- Heusler Fe2VAl, electrons as charge carriers: r²SCAN with spin–orbit coupling (remark: The undoped crystal's own electrons and holes change the coefficient by 10 μV/K or more up to 10¹⁹ per cm³ at 300 K, up to 10²⁰ at 600 K and up to 10²⁰ at 900 K, and the second set's often at heavier doping and lower temperature too. Those values hang on the gap, and on giving electrons and holes the same relaxation time) thermoelectric power at 900 K and a carrier density of 1e+18 cm⁻³ -65 μV K⁻¹, thermoelectric power at 900 K and a carrier density of 1e+19 cm⁻³ -76 μV K⁻¹, thermoelectric power at 900 K and a carrier density of 1e+20 cm⁻³ -141 μV K⁻¹, thermoelectric power at 900 K and a carrier density of 1e+21 cm⁻³ -103 μV K⁻¹
- AgMgGaF6 (space group P-31c), hole carriers: HSE06 with spin–orbit coupling (remark: The holes are so heavy that they may hop rather than move in bands, which the calculation assumes) thermoelectric power at 300 K and a carrier density of 1e+18 cm⁻³ 801 μV K⁻¹, thermoelectric power at 300 K and a carrier density of 1e+19 cm⁻³ 603 μV K⁻¹, thermoelectric power at 300 K and a carrier density of 1e+20 cm⁻³ 404 μV K⁻¹, thermoelectric power at 300 K and a carrier density of 1e+21 cm⁻³ 205 μV K⁻¹
- Zr2Pt2GaSb (space group I-42d), 600 K: r²SCAN median mean free path Λ of thermal energy carriers 32 nm, median heat-carrier speed 2.3 km s⁻¹, median phonon lifetime (heat-carrying modes) 13 ps
- Lu2(CN2)3 (lutetium carbodiimide) (space group R-3c), electrons as charge carriers: r²SCAN with spin–orbit coupling maximum power factor divided by relaxation time at 300 K 19 ×10¹⁰ W/(m K² s), maximum power factor divided by relaxation time at 600 K 24 ×10¹⁰ W/(m K² s), maximum power factor divided by relaxation time at 900 K 28 ×10¹⁰ W/(m K² s)
- beta-Y5Mg24: r²SCAN √⟨u²⟩ per Cartesian component for Y at 0 K 0.044 Å, √⟨u²⟩ per Cartesian component for Mg at 0 K 0.066 Å
- ZnAlAsS (space group R3m), electrons as charge carriers: HSE06 with spin–orbit coupling thermoelectric power at 900 K and a carrier density of 1e+18 cm⁻³ -450 μV K⁻¹, thermoelectric power at 900 K and a carrier density of 1e+19 cm⁻³ -260 μV K⁻¹, thermoelectric power at 900 K and a carrier density of 1e+20 cm⁻³ -135 μV K⁻¹
- Tl2SiF6 (space group Fm-3m): r²SCAN mean vibrational wavenumber of the Tl sublattice 44 1/cm, mean vibrational wavenumber of the Si sublattice 547 1/cm, mean vibrational wavenumber of the F sublattice 327 1/cm
- B2S2O9 (space group C2), holes: r²SCAN with spin–orbit coupling maximum power factor divided by relaxation time at 300 K 12 ×10¹⁰ W/(m K² s), maximum power factor divided by relaxation time at 600 K 17 ×10¹⁰ W/(m K² s), maximum power factor divided by relaxation time at 900 K 16 ×10¹⁰ W/(m K² s)